First-principles data

* AlTa2C (P63/mmc), copper diffusing by the vacancy mechanism, on the Al sublattice, in a pair with one Al vacancy: PBEsol on r2SCAN geometries (remark: not checked against measurements) solute-vacancy binding energy (positive if they attract) -0.12 eV
* (001)-oriented ferroelectric BaTiO3 film (P4mm) sandwiched between short-circuited nickel-terminated NiAl(001) electrodes, 17 cation layers, TiO2-terminated, CsCl-type NiAl strained to match the film, abrupt interfaces, single domain: r2SCAN+rVV10 (remark: this method missed its lab check; carriers spilled into the film in r2SCAN+rVV10, so barriers and fields reflect a pinned band edge, not the interface; includes any change in the interface's bonding) change in the electron barrier on polarization switching (pointing away from the electrode minus toward it) 0.37 eV, change in the electron barrier on polarization switching (pointing away from the electrode minus toward it, scaled to a thick film) 0.48 eV, effective screening length 0.062 Å
* N-doped m-ZrO2 (P21/c), 3.12% of anion sites substituted, with 1.56% compensating O vacancies, relaxed lattice, Zr32O61N2 simulation cell: r2SCAN (remark: not checked against measurements) mean optical permittivity 4.93
* clean (111) facet of Cu, reaction [C6H5S]* + HfCp(NMe2)3 → NMe2* + [C6H5S]Hf(C5H5)(NMe2)2 (HfCp(NMe2)3 = (cyclopentadienyl)tris(dimethylamido)hafnium) at a full inhibitor layer of benzenethiol (bound by PhSH → C6H5S* + ½ H2; 5.4 per nm²), less one molecule per cell,, 10 Pa gas pressure, 1.48 nm² cell: transition-state theory on rev-vdW-DF2//r2SCAN+rVV10 (remark: not checked against measurements; a higher saddle may lie on the way; a surface atom is drawn up, over an unknown barrier; an inhibitor lifts off the surface, over an unknown barrier; from a constrained structure, not a true saddle; with estimated vibrations) Arrhenius activation energy of the reaction from the adsorbed state (250 °C) 1.89 eV, log10 of the rate constant of the reaction from the adsorbed state in s⁻¹ (250 °C) -5.5, log10 of the reverse rate constant in s⁻¹ (250 °C) 12.0, log10 of the reaction probability per collision (250 °C) -25.0
* a-HfO2/a-Al2O3 interface with a nearby oxygen vacancy, 1.9 Å into the amorphous Al2O3 from interface 1, total charge 0, reaction: the O vacancy + H2 → 2 H on its cations: r2SCAN (remark: one path at one site in one model; not checked against measurements) energy of the initial state relative to the neutral site alone and H2 in the gas -0.15 eV, energy of the transition state relative to the neutral site alone and H2 in the gas 0.65 eV, energy of the final state relative to the neutral site alone and H2 in the gas -1.40 eV
* cubic diamond (carbon), fluorine on a lattice site (F_{C}), defect charge +2, spin moment 1 μB, 1×10²⁰ defects per cm³, phonon-electron scattering not included: r2SCAN + T-matrix and Boltzmann transport (remark: this method missed its lab check on dopants that give free carriers; leaves out scattering by the defect's spin or reorientation) lattice thermal conductivity at 300 K (free paths limited by boundaries to 20 nm) 61.1 W/(m K), lattice thermal conductivity at 300 K (free paths limited by boundaries to 100 nm) 159 W/(m K), lattice thermal conductivity at 300 K (free paths limited by boundaries to 1000 nm) 309 W/(m K)
* In-substituted wurtzite GaN (33.3% cation-site substitution), (0001) film, in-plane biaxial strain -3%, a single quasi-random Ga32In16N48 configuration: r2SCAN (remark: not checked against measurements) lattice constant a 3.204 Å, lattice constant c 5.457 Å
* scission of SiClCH2CHCH2* into SiCH2CHCH2* and Cl* on the (100) face of the δ phase of Ni2Si terminated by Ni (axes b < a < c): RPBE//rev-vdW-DF2 (remark: not checked against measurements) reaction energy (each species adsorbed separately) -0.21 eV